First-principles data

Task: estimate the r2SCAN+rVV10 result for AlEt3 adsorbed on hydroxylated monoclinic ZrO2(-111), with 4.5 bridging OH per nm² (coverage 0.75 per nm², intact) (remark: a bond of the surface opens).
Answer: deformation energy of the surface 0.77 eV, deformation energy of the adsorbate 0.72 eV, interaction energy of the deformed adsorbate and surface -3.73 eV and nonlocal dispersion term of the adsorption energy -0.54 eV

Task: estimate the PBEsol result for H-doped Σ13 (31-40)[0001] symmetric tilt grain boundary in hcp Ru (one solute atom per 0.83 nm²) (remark: only its sign in r2SCAN was checked against measurements).
Answer: Rice-Wang change in the work of separation per solute atom (negative if embrittling) (solute at its most stable site on either fracture surface) -0.69 eV

Task: estimate the HSE06 result for a S atom occupying a P lattice site in zinc-blende BP (F-43m, cubic) (charge +1).
Answer: on-site force constant of S (in any direction) 19.2 eV/Å²

Task: estimate the LAK on r2SCAN geometries result for an O atom (bonded to 3 In and 1 Ga; 2.79 Å from the defect) at an O vacancy holding one H (charge -1; as H on metal; the missing O was bonded to 2 In and 1 Ga; nearest metals Ga at 2.0 Å, In at 2.7 Å, In at 3.0 Å, In at 3.1 Å and In at 3.4 Å) in amorphous In-Ga-Zn oxide (In:Ga:Zn = 10:1:1) (remark: such values missed their lab check; a learned potential made the glass; it may ionize in a larger cell; metals trap two of the electrons, and in HSE06 such forms are almost never as stable as charge +1; includes a lasting rearrangement of the glass).
Answer: quadrupole coupling C_Q of ¹⁷O -1.90 MHz

Task: estimate the LC-ωPBE-D3(BJ)/SMD//B3LYP-D4 with no outer waters and a literature proton hydration energy result for [Co(HO2)(H2O)5]²⁺(aq) ⇌ [Co(O2)(H2O)5]⁺(aq) + H⁺(aq) (ligand, in any protonation state: peroxide) (remark: the same calculation in ωB97M-V/SMD missed its lab check; the method's mean absolute error on like measurements is 4.1 log units; a ligand is largely a radical, so the oxidation state is only formal).
Answer: pKa at 25 °C -2.0

Q: What does rev-vdW-DF2//r2SCAN+rVV10 give for the removal of one surface atom as CoF3(g) on initially bare CoSi2(111), ending in a Si-Co-Si trilayer, after adsorbing 12.8 F per nm² (1.10 nm² cell) (remark: not checked against measurements; a rebuilt layer, which a real surface needn't reach; an upper bound)?
A: The removal energy (at the easiest site found, with any ligands taken from the surface) is 7.41 eV.

Task: estimate the r2SCAN with a full core hole result for an O atom (neighbours Ga at 1.82 Å (which has 4 O), Zn at 1.90 Å (4 O), Zn at 1.95 Å (5 O)) in amorphous phase of In-Ga-Zn-O with 5:1:6 cation stoichiometry (defect-free, quenched sample 2, 1 eV broadening, energy scale calibrated to ZnO's measured peak) (remark: not checked against measurements; a learned potential made the glass).
Answer: peak cross-section of the O K-edge absorption (1st of 3 peaks) 0.98 Mb, peak cross-section of the O K-edge absorption (2nd of 3 peaks) 0.79 Mb and peak cross-section of the O K-edge absorption (3rd of 3 peaks) 0.82 Mb

Task: estimate the HSE06 result for an O atom (bonded to 2 Si at 1.61 to 1.62 Å with an angle of 136°; 5.2 Å into the amorphous SiO2 from the interface) in a stack of SiO2 on diamond(111) (remark: one small model of the interface).
Answer: intrinsic-atomic-orbital (IAO) charge of O (ground state) -0.92 e

Task: estimate the r2SCAN+rVV10//rev-vdW-DF2 result for CH3CH(CH3)CH3/RuSi(110) (CsCl-type, Ru/Si-terminated) (remark: the same calculation in rev-vdW-DF2 missed its lab check on binding energies).
Answer: harmonic free energy of adsorption at 10 Pa (200 °C) 0.55 eV, harmonic free energy of adsorption at 10 Pa (300 °C) 0.77 eV and harmonic free energy of adsorption at 10 Pa (400 °C) 1.00 eV

Task: estimate the HSE06 ΔSCF on r2SCAN geometries result for a C-on-Si antisite defect in 4H-SiC (P6_3mc, hexagonal) (4H polytype, charge 0, on the Si site with 4 C at 1.88 to 1.89 Å, atom: C with 4 C at 1.67 to 1.68 Å, part of the defect) (remark: such values missed their lab check).
Answer: core-level C 1s binding-energy shift (relative to the mean over C's sites in the perfect crystal) 3.47 eV

Task: estimate the r2SCAN result for sphalerite-type AlN with Lu occupying 33.3% of the cation sublattice (stress-free, one quasi-random Al32Lu16N48 cell) (remark: not checked against measurements).
Answer: lattice constant a 4.613 Å

Task: estimate the RPBE result for H2 adsorbate on the clean (111) surface of rhodium (coverage 1.01 per nm², intact) (remark: partly dissociated, with a bond stretched by over 18%; at best metastable, as a reacted form is lower in r2SCAN+rVV10).
Answer: shortest bond from adsorbate H to surface Rh 1.67 Å

Q: What does PBEsol (partly with r2SCAN force constants) + T-matrix and Boltzmann transport give for an interstitial C atom in w-AlN (charge +2, no free-carrier scattering, 1e20 defects/cm³, averaged over directions) (remark: the same calculation in r2SCAN missed its lab check on dopants that give free carriers; the defect's scattering is probably a little low; from a small supercell, whose images affect the defect strongly)?
A: The lattice thermal conductivity at 300 K (with only the defect's force-constant change, as if it had no mass) is 123 W/(m K).

Q: What does r2SCAN-D4//ωB97X-D3(BJ) give for gaseous GaMe(AsH3) (name: (arsine)(methyl)gallium) (remark: not checked against measurements)?
A: The vertical ionization energy is 7.33 eV and the adiabatic ionization energy is 6.87 eV.

Q: What does r2SCAN give for layered hexagonal (held flat) GaN with B on 6.25% of the cation sites (stress-free, one quasi-random Ga45B3N48 cell) (remark: not checked against measurements)?
A: The energy relative to the wurtzite phase is 451.4 meV per formula unit.

Q: What does transition-state theory on ωB97M-V//r2SCAN+rVV10 give for the reaction Ru(tmm)(CO)3 → Ru(tmm)(CO)2* + CO (Ru(tmm)(CO)3 = tricarbonyl(trimethylenemethane)ruthenium) at a full inhibitor layer of (dimethylamino)dimethyl(3,3,3-trifluoropropyl)silane (bound by SiMe2(C2H4CF3)(NMe2) + H* → SiC5H10F3* + C2H7N; 0.7 per nm²) on methyl-functionalized amorphous SiO2 (model of SiOCH) with 2.8 Si-CH3/nm² and 1.4 OH/nm² (1.45 nm² cell, gas at 10 Pa) (remark: not checked against measurements; one patch of a glass that a learned potential made; the slab may have a lower form; with estimated vibrations)?
A: The Arrhenius activation energy of the reaction from the adsorbed state (250 °C) is 1.66 eV, the log10 of the rate constant of the reaction from the adsorbed state in s⁻¹ (250 °C) is -2.9, the log10 of the reverse rate constant in s⁻¹ (250 °C) is 11.7, the Arrhenius activation energy of desorption of the gaseous product (250 °C) is 0.16 eV, the log10 of the rate constant of desorption of the gaseous product in s⁻¹ (250 °C) is 12.5 and the log10 of the reaction probability per collision (250 °C) is -15.5.

Task: estimate the r2SCAN result for As-doped 4H-SiC (P6₃mc, 1.0×10²¹ cm⁻³, 2.08% of C sites substituted) (periodic array of neutral dopants, site beside 4 Si (hexagonal), at the undoped r2SCAN lattice, site symmetry 3m, no spin-orbit coupling) (remark: not checked against measurements; another form is close in energy, and other methods may prefer it).
Answer: band velocity relative to the undoped band's (corrected for the array's band folding, at the Fermi surface) 0.97, spectral weight kept by the unfolded band (at the Fermi surface) 96 %, share of the band on As (at the Fermi surface) 2.3 % and share of the band on the replaced atom before doping (at the Fermi surface) 0.4 %

Task: estimate the ωB97M-V//ωB97X-D3(BJ) result for gaseous RhCl2 (name: rhodium dichloride).
Answer: Rh 4d share of the orbital emptied by vertical ionization 97 % and root-mean-square radius of the orbital emptied by vertical ionization 1.0 Å

Task: estimate the r2SCAN molecular dynamics result for the recoil ejection of O from the surface of bare wurtzite ZnO(10-10) (kick along the outward normal to the O atom, which has 3 O-Zn bonds to the surface and is outermost, 1.34 nm² cell at 0 K, one trajectory after a recoil of 7.07 eV).
Answer: kinetic energy of the O along the normal (at 82.11 fs) 0.40 eV

Task: estimate the DD-r2SCAN result for a Zn atom occupying a La lattice site in hexagonal La2O3 (net spin 1 μB at charge -2 and 0 μB at charge -3) (remark: one charge is never the lowest (negative U)).
Answer: mass-weighted displacement ΔQ between the charge states (-2/-3) 5.03 amu^½ Å and largest displacement of an atom between the charge states (-2/-3) 0.48 Å

Q: What does scalar-relativistic r2SCAN give for a two-atom system of uncharged Cl and Ar in free space (lowest electronic state found)?
A: The energy of the next electron configuration found above the lowest (1.2 Å apart) is 0.99 eV, the energy of the next electron configuration found above the lowest (2.6 Å apart) is 0.61 eV, the energy of the next electron configuration found above the lowest (2.8 Å apart) is 0.35 eV and the energy of the next electron configuration found above the lowest (3 Å apart) is 0.19 eV.

Q: What does RPBE on r2SCAN geometries give for one impact of a neutral 25 eV F atom on clean (111) surface of copper (incident along the normal, aimed at a point 0.1 Å from the highest Cu atom, on a line that passes 0.10 Å from Cu at the top and 1.36 Å from Cu 2.1 Å below the top, slab at 0 K, at the moment of the greatest force on the projectile) (remark: not checked against measurements; the pseudopotentials make the closest collision's repulsion too low; one trajectory, not a mean)?
A: The potential energy (relative to the slab at rest and the projectile far away) is 19.42 eV.

Q: What does PBEsol give for P substituting for Al at the Σ3 (111)[1-10] symmetric tilt grain boundary in CsCl-type RhAl (one solute atom per 0.61 nm²) (remark: not checked against measurements)?
A: The segregation energy from a substitutional site in bulk RhAl (negative if bound) (most stable site) is -1.30 eV.

Task: estimate the r2SCAN+rVV10 result for a shorted capacitor of wurtzite Al0.67Sc0.33N (0001) between Al(111) electrodes (8 cation planes thick, ordered alloy with zigzag chains of the rarer cation, fcc Al strained to fit the film, abrupt single-domain model, with 1/3 N removed for each outermost cation at its top interface, polarized toward the top interface) (remark: the same calculation in HSE06 missed its lab check; an electrode reconstructed).
Answer: electron barrier (interface that the polarization points away from) 0.87 eV, electron barrier (interface that the polarization points toward) 0.53 eV, hole barrier (interface that the polarization points away from) 2.36 eV and hole barrier (interface that the polarization points toward) 2.69 eV

Task: estimate the HSE06 on r2SCAN+rVV10 geometries result for an NbOI2-type monolayer of NbOBr2 (in a form with no polar shift, on the polar form's lattice) (remark: not checked against measurements).
Answer: energy relative to the polar form 66.21 meV per 8-atom cell

Q: What does r2SCAN give for interstitial Ni in C (Fd-3m) (in the lowest form on its migration path) (remark: this method missed its lab check)?
A: The relaxation volume (charge 0) is 15.8 Å³.

Task: estimate the rev-vdW-DF2 result for CHCHCHCCH adsorbed on Si-terminated hexagonal MoSi2(10-11).
Answer: net Bader charge on the adsorbate -2.98 e, work function change on adsorption (one adsorbate per 1.07 nm²) -0.71 eV and highest harmonic wavenumber of the adsorbate 3054 cm-1

Task: estimate the r2SCAN+rVV10 result for a free-standing (112) slab of tetragonal (P42/nmc) Hf0.5Zr0.5O2 with 8 cation layers (indexed on a 3.6 × 3.6 × 5.2 Å cell, Hf and Zr in alternate planes, with 2 H2O taken up on each face per 37 Å² cell) (remark: not checked against measurements; it may have no barrier to the lower form; only metastable).
Answer: mean bond length of O bound to 3 cations (at the surface) 2.09 Å, mean Bader charge of O bound to 3 cations (at the surface) -1.30 e, mean bond length of OH bound to 1 cation (at the surface) 2.05 Å, mean Bader charge of OH bound to 1 cation (at the surface) -0.68 e, mean bond length of H2O bound to 1 cation (at the surface) 2.26 Å and mean Bader charge of H2O bound to 1 cation (at the surface) 0.02 e

Task: estimate the r2SCAN+rVV10 result for Ca-doped m-Hf0.5Zr0.5O2 (P21/c), 3.12 cat% Ca, with 1.56% compensating O vacancies (clamped to the polar phase's (001) plane at 0% biaxial strain, in its own lowest orientation, one quasi-random Zr16Hf15CaO63 cell) (remark: not checked against measurements).
Answer: shortest edge of the pseudocubic cell 5.045 Å, middle edge of the pseudocubic cell 5.253 Å and longest edge of the pseudocubic cell 5.280 Å

Task: estimate the transition-state theory on rev-vdW-DF2//r2SCAN+rVV10 result for the reaction Ru(tmm)(CO)3 → Ru(tmm)(CO)2* + CO* (Ru(tmm)(CO)3 = tricarbonyl(trimethylenemethane)ruthenium) at a full inhibitor layer of hexafluoroacetylacetone (enol) (bound by Hhfac → C5HO2F6* + ½ H2; 2.8 per nm²), less one molecule per cell, on clean (100) surface of TiN (1.78 nm² cell, gas at 10 Pa) (remark: not checked against measurements; its electronic state is in doubt; the inhibitors move aside, over an unknown barrier; with estimated vibrations).
Answer: Arrhenius activation energy of the reaction from the adsorbed state (250 °C) 1.53 eV, log10 of the rate constant of the reaction from the adsorbed state in s⁻¹ (250 °C) -3.5, log10 of the reverse rate constant in s⁻¹ (250 °C) 7.9 and log10 of the forward rate per site in s⁻¹, ignoring the reverse reaction (250 °C) -13.9

Task: estimate the PBE0-D3(BJ)//ωB97X-D3(BJ) result for H⁻ production by DEA to gas-phase TeHF with TeF as the neutral fragment (remark: not checked against measurements).
Answer: thermochemical threshold energy at 0 K 1.98 eV

Q: What does r2SCAN+rVV10//rev-vdW-DF2 give for CNH_ad → CN_ad + H_ad on δ-Ni2Si (100) (Ni-terminated, axes b < a < c) (remark: the same calculation in rev-vdW-DF2 missed its lab check)?
A: The activation barrier from the adsorbed reactant is 0.89 eV.